Computed values

Os (P63/mmc), in shear on (0001) along [1-100], other stresses relaxed by r²SCAN => strain energy at 1.4% shear strain 2.4 meV per atom, strain energy at 3.5% shear strain 14.7 meV per atom, strain energy at 7% shear strain 57.1 meV per atom, strain energy at 10.5% shear strain 121.8 meV per atom, strain energy at 12.2% shear strain 159.0 meV per atom, strain energy at 14% shear strain 196.4 meV per atom
otherwise H-passivated Si(110) surface, reaction Ga(CH3)2* + H* → GaCH3* + CH4(g) (elimination from an adsorbed fragment; the group's CH3 leaves with the other site's H, and its Ga atom bonds to that site) at two bonded surface atoms (Si-Ga(CH3)2 and Si-H), 1.25 nm² surface cell by r²SCAN+rVV10 => ZPVE correction to the barrier -0.07 eV, zero-point correction to the reaction energy to the separated products 0.02 eV
amorphous InGaZnO4 (cooled at 3 K/ps), Ga atom (neighbours O at 1.83, 1.86, 1.88 and 1.91 Å; nearest metal Ga at 2.84 Å; 2.13 Å from the defect) at an O vacancy (charge +2; the missing O was bonded to 1 Ga and 2 Zn; nearest metals Zn at 2.1 Å, Ga at 2.1 Å, Zn at 2.9 Å, In at 2.9 Å and Ga at 3.1 Å) by HSE06 ΔSCF on r²SCAN geometries (remark: not checked against measurements; a learned potential made the glass; includes a lasting rearrangement of the glass; without the cell's charged background, about 0.2 eV higher per unit of positive charge) => ΔBE(Ga 2p) relative to the Ga mean in the defect-free film 0.53 eV
Mg,Ta-codoped polar orthorhombic ZrO2 (Pca2₁) with 3.12% Mg and 6.25% Ta on the cation sites, zero external stress, one special quasi-random Zr29Ta2MgO64 cell, domain-wall-free switching with interchange of the spacer and polar layers by HSE06 on r²SCAN+rVV10 geometries (remark: not checked against measurements; the band's highest image may be no saddle; may be too low, as this method's own top may lie elsewhere; another path to the same state is lower) => polarisation switching barrier 34.0 meV per formula unit
SiCl4 adsorbate on a tetragonal WSi2(112) slab with Si termination and a pre-existing W adlayer of 18.5 atoms nm⁻², 1.24 nm² surface supercell by rev-vdW-DF2 (remark: this method missed its lab check on clean surfaces; an adsorbed state may be short-lived; it may split as it lands; the layer is metastable; it binds differently on the clean surface) => E_ads − E_ads(clean surface), positive if weaker -0.92 eV
amorphous In-Ga-Zn oxide (In:Ga:Zn = 2:3:1), Zn atom (neighbours O at 1.85, 1.92, 1.99 and 2.11 Å; nearest metal Zn at 2.72 Å), defect-free, quenched sample 6 by HSE06 ΔSCF on r²SCAN geometries (remark: not checked against measurements; a learned potential made the glass) => ΔBE(Zn 2p) relative to the Zn mean in the defect-free film -0.04 eV
exchange reaction SiH3N(CH3)2(g) + SiF4(g) → SiH2FN(CH3)2(g) + SiHF3(g) by ωB97X-D3(BJ) => new Si–F bond length in the first product 1.61 Å, Si–F Mayer bond order in the first product (new bond) 1.07, Hirshfeld charge of Si in the first product 0.43 e, Si–H internuclear separation for the new bond in the second-listed product 1.46 Å, Mayer bond order of the second product's new silicon–hydrogen bond 0.97, Hirshfeld partial charge q(Si) in the second product 0.61 e
a-GaZnO (Ga:Zn = 1:1), O atom (bonded to 2 Ga and 2 Zn at 1.89 to 2.11 Å), undefected host, quenched structure no. 7 by r²SCAN with semicore states (remark: such values missed their lab check; a learned potential made the glass) => ¹⁷O quadrupole coupling constant (C_Q) 2.63 MHz
bare Ir(111), ordered monolayer of the carboxylic acid C12H24O2 (R-COOH → RCOO* + ½ H2, R = undecyl) by r²SCAN+rVV10 on rev-vdW-DF2 geometries (remark: this kind of calculation missed its lab check) => grafting density giving the lowest per-molecule energy (of 3.93, 4.49 and 5.24) 4.49 molecules/nm²
h-BN (P63/mmc), O on N's site next to Si on B's site, at the measured lattice, charge -1, spin 1/2, about C1 symmetry, nucleus: B with 3 N at 1.42 to 1.46 Å, 2.58 Å from the atom with the most spin by r²SCAN on HSE06 geometries (remark: this charge is never the stable one) => CQ(¹¹B) 3.73 MHz, net unpaired spin inside the atomic Voronoi polyhedron 0.008 electrons
HF attack on the Si-O bond of Si(OH)2-O in the Si(OH)2O(SiH2O)3 ring, a cluster model of SiO2, in water, 3 extra explicit H2O, [etchant] = 1 M, associative alternative to the lowest pathway found by r²SCAN-D4/SMD//B3LYP-D4 (remark: this method missed its lab check) => activation free energy at 25 °C (largest rise from the reactants or any earlier minimum) 48.9 kJ mol⁻¹
gas-phase protolysis Ir(EtCp)(CO)2 + N2H4 → Ir(NH2NH)(CO)2 + EtCpH, EtCpH: 1-ethylcyclopentadiene by r²SCAN-D4//ωB97X-D3(BJ) (remark: the same calculation in ωB97M-V missed its lab check on transition metals' reaction enthalpies) => ΔHr(T = 298 K) 73.5 kJ mol⁻¹
single Nb atom on freestanding 1T-ZrS2 monolayer with two S vacancies at nearest sites on opposite faces, at the saddle point for penetration through the sheet by r²SCAN+rVV10 => atom–sheet distance, measured from the sheet's mid-plane 0.18 Å, atoms-in-molecules (AIM) charge on Nb 0.72 e, closest Nb–S distance 2.44 Å, closest Nb–Zr distance 2.91 Å, ΔE_def(sheet) 1.58 eV
W(110) with an adatom, reaction W(CO)5* → W(CO)5(g) at the added W atom (originally bonded to 4 W), 1.77 nm² cell by r²SCAN+rVV10 (remark: not checked against measurements; a state may be metastable) => energy cost of releasing the etch product from the surface into the gas phase 6.57 eV
freestanding rutile-type GeO2 (P42/mnm) nanosheet with (101) faces and a thickness of 6 cation layers, 2×1 cell, 3 O replaced by 2 N, done 1 times on each face per 46 Å² by r²SCAN+rVV10 (remark: not checked against measurements; the k-mesh can miss a band edge) => average bulk-based EA of the two surfaces 5.76 eV
α-quartz SiO2(10-10) with 7.6 vicinal silanols per nm², reaction O-H* + InMe3 → O-InMe2* + CH4 (first ligand exchange), surface cell area 1.31 nm² by r²SCAN+rVV10 (remark: this method missed its lab check on barriers) => barrier height referenced to the adsorbed state 0.37 eV, TS energy vs. separated reactants -0.43 eV, reverse reaction barrier relative to the adsorbed product state 1.91 eV, overall energy barrier including desorption (largest rise from any state to a later one) 0.37 eV
the aqueous cleavage of the Ge-N bond of GeF3-NH2 (a cluster model of the oxidised surface of a nitride of Ge) by OH⁻, 3 further explicit waters, etchant at 1 mol/L, associative path by ωB97M-V/SMD//B3LYP-D4 (remark: this method missed its lab check; the change with temperature is unreliable) => activation free energy at 80 °C (largest rise from the reactants or any earlier minimum) 48.8 kJ mol⁻¹, log10 of the Eyring rate constant per bond (s⁻¹) at 80 °C and 1 M etchant 5.7
InCl3 adsorbate on a bare m-ZrO2(-111) slab, molecularly adsorbed at 0.75 per nm² by RPBE-D3//r²SCAN+rVV10 (remark: not checked against measurements; counts from the monomer, though the vapour can be largely dimers) => electronic adsorption energy ΔE_ads, exothermic negative -2.24 eV
a Si dangling bond (backed by three O) near the interface of SiO2 on Si(001) (model 3), 3.6 Å into the amorphous SiO2 from interface 2, total charge 0, reaction: Si-H + HCl → Si-Cl + H2 by r²SCAN + transition-state theory with a kT/h prefactor (remark: one path at one site in one model; not checked against measurements) => log10 of the zero-point-energy-corrected forward reaction frequency in Hz (s⁻¹) at 125 °C -6.1, log10 of the zero-point-energy-corrected forward reaction frequency in Hz (s⁻¹) at 400 °C 1.9, log10 kr (s⁻¹, ZPE-corrected, T = 125 °C) -13.1, log10 kr (s⁻¹, ZPE-corrected, T = 400 °C) -2.3
Σ = 5 (210) symmetric tilt boundary about [001] in fcc copper decorated with substitutional magnesium, coverage of 1 Mg per 0.14 nm² of grain boundary, strained in tension perpendicular to the boundary at 0 K without Poisson contraction, 30-site bicrystal supercell with a smallest lateral dimension of 3.6 Å and boundaries separated by 12 Å by RPBE (remark: not checked against measurements) => relative change in theoretical tensile strength from the clean GB -26.8 %
nucleophilic cleavage by F⁻ of the Si–N bond in the SiF3-NHSiH3 cluster model of Si3N4 in aqueous media, explicit solvation by 4 further H2O, 1 mol dm⁻³ etchant, by an associative mechanism by PBE0-D3(BJ)/SMD//B3LYP-D4 (remark: this method missed its lab check) => Gibbs energy change ΔG for forming the prereaction complex from the separated reactants at 25 °C 15.0 kJ mol⁻¹, Gibbs free energy of the first transition state (Si-F bond formation) relative to the separated reactants at 25 °C 23.2 kJ mol⁻¹, ΔG(INT1, adduct) at 25 °C relative to separated reactants -30.8 kJ mol⁻¹, G(TS2) − ΣG(isolated reactants) for the Si–O bond-forming step at 25 °C 8.1 kJ mol⁻¹, free energy of intermediate 2 (an adduct) with respect to the isolated reactants at 25 °C 1.7 kJ mol⁻¹, Gibbs energy ΔG of transition state 3 (involving 2 hydrogen transfers) at 25 °C referenced to the reactants at infinite separation 9.7 kJ mol⁻¹
additional F atom in a-Ti47N33O20, mean over sampled cells, zero-point vibrations neglected by RPBE on rescaled r²SCAN geometries (remark: not checked against measurements; the glass itself settled at a saddle, which makes this unsure; a cell of the glass isn't fully settled; the settled glass's own saddles weren't calculated, which makes the barrier unsure; for H in metallic glasses such barriers are mostly above the measured ones; a learned potential made the glass) => overall activation barrier per atom for permeation from F2 in the gas phase -1.90 eV
α-Al2O3 (R-3c), La-for-Al substitution adjacent to a La-for-Al substitution, in the q = 0 charge state by r²SCAN => Bader charge of one O atom 1.4 Å from the defect center -1.51 e, Bader charge of one O atom 1.8 Å from the defect center -1.59 e, Bader charge of one O atom 2.2 Å from the defect center -1.62 e, Bader charge of one O atom 2.4 Å from the defect center -1.66 e, Bader charge of one O atom 2.8 Å from the defect center -1.58 e, Bader charge of one O atom 2.9 Å from the defect center -1.58 e
Ga7AlAs8 (F-43m), Pt-for-Ga substitution, ordered alloy, Wyckoff position 4a, coordinated by 4 As at an average distance of 2.46 Å by HSE06 => emission FWHM at 300 K for hole capture in charge state -1 0.18 eV